DFT results

formula; symmetry; functional; result
TlBiSCl₂; No. 62; r2SCAN+rVV10; "pressure dependence of the mean index of refraction d⟨n⟩/dP 56.36 10⁻³ per GPa; highest AO figure of merit for longitudinal acoustic waves 291.4 10⁻¹⁵ s³/kg; highest value of the Brillouin figure n⁷p²/(ρv) 1594.5 10⁻⁹ m² s/kg"
ordered KTa₀.₅Nb₀.₅O₃; No. 160; r2SCAN+rVV10; "pressure dependence of the mean index of refraction d⟨n⟩/dP 8.80 10⁻³ per GPa; highest AO figure of merit for longitudinal acoustic waves 25.92 10⁻¹⁵ s³/kg; highest value of the Brillouin figure n⁷p²/(ρv) 1360 10⁻⁹ m² s/kg"
In₂(BH₄)Br; No. 160; DFT-r2SCAN; "pressure dependence of the mean index of refraction d⟨n⟩/dP 79.49 10⁻³ per GPa; maximum stress-optic constant C 164.7 per TPa; highest AO figure of merit for longitudinal acoustic waves 295.8 10⁻¹⁵ s³/kg; highest value of the Brillouin figure n⁷p²/(ρv) 3781.5 10⁻⁹ m² s/kg"
orthorhombic calcium dichloride; No. 58; r2SCAN+rVV10; "pressure dependence of the mean index of refraction d⟨n⟩/dP 16.44 10⁻³ per GPa; maximum stress-optic constant C 14.5 per TPa; highest AO figure of merit for longitudinal acoustic waves 8.65 10⁻¹⁵ s³/kg"
Rb₂PtSe₂; No. 71; r2SCAN+rVV10; "pressure dependence of the mean index of refraction d⟨n⟩/dP 15.66 10⁻³ per GPa; maximum stress-optic constant C 33.5 per TPa; highest AO figure of merit for longitudinal acoustic waves 30.36 10⁻¹⁵ s³/kg; highest value of the Brillouin figure n⁷p²/(ρv) 579.5 10⁻⁹ m² s/kg"
RbCu3Br4; I222; r2SCAN+rVV10; "pressure dependence of the mean index of refraction d⟨n⟩/dP 64.96 10⁻³ per GPa; highest AO figure of merit for longitudinal acoustic waves 134.15 10⁻¹⁵ s³/kg; highest value of the Brillouin figure n⁷p²/(ρv) 1153.3 10⁻⁹ m² s/kg"
Pb3(AsO4)2; P21/c; r2SCAN+rVV10; "pressure dependence of the mean index of refraction d⟨n⟩/dP 15.13 10⁻³ per GPa; maximum stress-optic constant C 13.6 per TPa; highest AO figure of merit for longitudinal acoustic waves 21.61 10⁻¹⁵ s³/kg; highest value of the Brillouin figure n⁷p²/(ρv) 317.8 10⁻⁹ m² s/kg"
CaSnF₆; No. 148; r2SCAN+rVV10; "pressure dependence of the mean index of refraction d⟨n⟩/dP 23.94 10⁻³ per GPa; maximum stress-optic constant C 11.46 per TPa; highest AO figure of merit for longitudinal acoustic waves 11.8 10⁻¹⁵ s³/kg; highest value of the Brillouin figure n⁷p²/(ρv) 103.7 10⁻⁹ m² s/kg"
γ-NH₄I; -; r2SCAN+rVV10; "pressure dependence of the mean index of refraction d⟨n⟩/dP 40.70 10⁻³ per GPa; maximum stress-optic constant C 5 per TPa; highest AO figure of merit for longitudinal acoustic waves 26.99 10⁻¹⁵ s³/kg; highest value of the Brillouin figure n⁷p²/(ρv) 354.5 10⁻⁹ m² s/kg"
K₂Pb₂O₃; No. 199; r2SCAN+rVV10; "pressure dependence of the mean index of refraction d⟨n⟩/dP 37.23 10⁻³ per GPa; maximum stress-optic constant C 48 per TPa; highest AO figure of merit for longitudinal acoustic waves 105.1 10⁻¹⁵ s³/kg; highest value of the Brillouin figure n⁷p²/(ρv) 1183.3 10⁻⁹ m² s/kg"
Cs₂MgH₄; No. 62; r2SCAN+rVV10; "pressure dependence of the mean index of refraction d⟨n⟩/dP 34.79 10⁻³ per GPa; maximum stress-optic constant C 7.1 per TPa; highest AO figure of merit for longitudinal acoustic waves 16.81 10⁻¹⁵ s³/kg; highest value of the Brillouin figure n⁷p²/(ρv) 191 10⁻⁹ m² s/kg"
Sr2IrH5; I4mm; DFT-r2SCAN; "pressure dependence of the mean index of refraction d⟨n⟩/dP 17.44 10⁻³ per GPa; maximum stress-optic constant C 12.47 per TPa; highest AO figure of merit for longitudinal acoustic waves 86.6 10⁻¹⁵ s³/kg"
BaAlH₅; No. 33; r2SCAN+rVV10; "pressure dependence of the mean index of refraction d⟨n⟩/dP 14.74 10⁻³ per GPa; maximum stress-optic constant C 6.42 per TPa; highest AO figure of merit for longitudinal acoustic waves 7.60 10⁻¹⁵ s³/kg; highest value of the Brillouin figure n⁷p²/(ρv) 293.6 10⁻⁹ m² s/kg"
K₃PdH₃; No. 123; r2SCAN+rVV10; "pressure dependence of the mean index of refraction d⟨n⟩/dP 26.53 10⁻³ per GPa; maximum stress-optic constant C 111 per TPa; highest AO figure of merit for longitudinal acoustic waves 115.83 10⁻¹⁵ s³/kg; highest value of the Brillouin figure n⁷p²/(ρv) 1097.3 10⁻⁹ m² s/kg"
K2SiTe4; P-1; r2SCAN+rVV10; "pressure dependence of the mean index of refraction d⟨n⟩/dP 108.17 10⁻³ per GPa; highest AO figure of merit for longitudinal acoustic waves 430.29 10⁻¹⁵ s³/kg; highest value of the Brillouin figure n⁷p²/(ρv) 4669.6 10⁻⁹ m² s/kg"
TlNbOF₄; No. 14; r2SCAN+rVV10; "pressure dependence of the mean index of refraction d⟨n⟩/dP 31.69 10⁻³ per GPa; highest AO figure of merit for longitudinal acoustic waves 56 10⁻¹⁵ s³/kg; highest value of the Brillouin figure n⁷p²/(ρv) 378 10⁻⁹ m² s/kg"
Li₃Au₂I₅; No. 20; r2SCAN+rVV10; "pressure dependence of the mean index of refraction d⟨n⟩/dP 72.68 10⁻³ per GPa; maximum stress-optic constant C 110.23 per TPa; highest AO figure of merit for longitudinal acoustic waves 248.2 10⁻¹⁵ s³/kg; highest value of the Brillouin figure n⁷p²/(ρv) 1760.5 10⁻⁹ m² s/kg"
KInO₂; No. 227; DFT-r2SCAN; "pressure dependence of the mean index of refraction d⟨n⟩/dP -3.32 10⁻³ per GPa; maximum stress-optic constant C 5.77 per TPa; highest AO figure of merit for longitudinal acoustic waves 2.25 10⁻¹⁵ s³/kg; highest value of the Brillouin figure n⁷p²/(ρv) 40.6 10⁻⁹ m² s/kg"
Cs₂GeBr₆; No. 225; r2SCAN+rVV10; "pressure dependence of the mean index of refraction d⟨n⟩/dP 72.15 10⁻³ per GPa; maximum stress-optic constant C 39.9 per TPa; highest AO figure of merit for longitudinal acoustic waves 143.11 10⁻¹⁵ s³/kg; highest value of the Brillouin figure n⁷p²/(ρv) 823 10⁻⁹ m² s/kg"
BaBiO2I; Cmcm; r2SCAN+rVV10; "pressure dependence of the mean index of refraction d⟨n⟩/dP 24.54 10⁻³ per GPa; maximum stress-optic constant C 20.87 per TPa; highest AO figure of merit for longitudinal acoustic waves 46.3 10⁻¹⁵ s³/kg; highest value of the Brillouin figure n⁷p²/(ρv) 555.3 10⁻⁹ m² s/kg"
SnF₃; No. 148; r2SCAN+rVV10; "pressure dependence of the mean index of refraction d⟨n⟩/dP 22.41 10⁻³ per GPa; highest AO figure of merit for longitudinal acoustic waves 24.12 10⁻¹⁵ s³/kg; highest value of the Brillouin figure n⁷p²/(ρv) 196 10⁻⁹ m² s/kg"
CaAs2O6; P-31m; r2SCAN+rVV10; "pressure dependence of the mean index of refraction d⟨n⟩/dP 0.57 10⁻³ per GPa; maximum stress-optic constant C 4.7 per TPa; highest AO figure of merit for longitudinal acoustic waves 1.22 10⁻¹⁵ s³/kg; highest value of the Brillouin figure n⁷p²/(ρv) 36.0 10⁻⁹ m² s/kg"
lithium hydrogen fluoride; No. 166; r2SCAN+rVV10; "pressure dependence of the mean index of refraction d⟨n⟩/dP 3.56 10⁻³ per GPa; highest AO figure of merit for longitudinal acoustic waves 0.52 10⁻¹⁵ s³/kg; highest value of the Brillouin figure n⁷p²/(ρv) 32.7 10⁻⁹ m² s/kg"
potassium trichloride; No. 58; r2SCAN+rVV10; "pressure dependence of the mean index of refraction d⟨n⟩/dP 58.67 10⁻³ per GPa; maximum stress-optic constant C 124.6 per TPa; highest AO figure of merit for longitudinal acoustic waves 144.77 10⁻¹⁵ s³/kg; highest value of the Brillouin figure n⁷p²/(ρv) 1703.4 10⁻⁹ m² s/kg"
fergusonite LaNbO4; C2/c; r2SCAN+rVV10; "pressure dependence of the mean index of refraction d⟨n⟩/dP 6.46 10⁻³ per GPa; maximum stress-optic constant C 10.19 per TPa; highest AO figure of merit for longitudinal acoustic waves 6.11 10⁻¹⁵ s³/kg; highest value of the Brillouin figure n⁷p²/(ρv) 242 10⁻⁹ m² s/kg"
PbCuSeF; No. 129; r2SCAN+rVV10; "pressure dependence of the mean index of refraction d⟨n⟩/dP -3.23 10⁻³ per GPa; maximum stress-optic constant C 35.8 per TPa; highest AO figure of merit for longitudinal acoustic waves 23.48 10⁻¹⁵ s³/kg; highest value of the Brillouin figure n⁷p²/(ρv) 627.6 10⁻⁹ m² s/kg"
perovskite lanthanum rhodium oxide; -; DFT-r2SCAN; "pressure dependence of the mean index of refraction d⟨n⟩/dP -5.05 10⁻³ per GPa; maximum stress-optic constant C 30.95 per TPa; highest AO figure of merit for longitudinal acoustic waves 28.85 10⁻¹⁵ s³/kg; highest value of the Brillouin figure n⁷p²/(ρv) 492.1 10⁻⁹ m² s/kg"
Pb2O(CO3); P212121; r2SCAN+rVV10; "pressure dependence of the mean index of refraction d⟨n⟩/dP 38.09 10⁻³ per GPa; maximum stress-optic constant C 11.52 per TPa; highest AO figure of merit for longitudinal acoustic waves 90.2 10⁻¹⁵ s³/kg; highest value of the Brillouin figure n⁷p²/(ρv) 744.2 10⁻⁹ m² s/kg"
defect chalcopyrite CdGa2S4; I-4; r2SCAN+rVV10; "pressure dependence of the mean index of refraction d⟨n⟩/dP 12.69 10⁻³ per GPa; maximum stress-optic constant C 31.43 per TPa; highest AO figure of merit for longitudinal acoustic waves 11.3 10⁻¹⁵ s³/kg"
RbBrF; No. 139; r2SCAN+rVV10; "pressure dependence of the mean index of refraction d⟨n⟩/dP 18.11 10⁻³ per GPa; maximum stress-optic constant C 41.64 per TPa; highest AO figure of merit for longitudinal acoustic waves 14.2 10⁻¹⁵ s³/kg; highest value of the Brillouin figure n⁷p²/(ρv) 427.5 10⁻⁹ m² s/kg"
layered perovskite K₂MgF₄; -; DFT-r2SCAN; "pressure dependence of the mean index of refraction d⟨n⟩/dP 4.08 10⁻³ per GPa; maximum stress-optic constant C 1.26 per TPa; highest AO figure of merit for longitudinal acoustic waves 0.53 10⁻¹⁵ s³/kg; highest value of the Brillouin figure n⁷p²/(ρv) 23.9 10⁻⁹ m² s/kg"
Tl₄BaV₂O₈; No. 88; r2SCAN+rVV10; "pressure dependence of the mean index of refraction d⟨n⟩/dP 38.49 10⁻³ per GPa; highest AO figure of merit for longitudinal acoustic waves 79.7 10⁻¹⁵ s³/kg; highest value of the Brillouin figure n⁷p²/(ρv) 1060.1 10⁻⁹ m² s/kg"